Computed values

- K2Mg(SeO3)2 (R-3m): HSE06 magnetic moment 0.00 μB/atom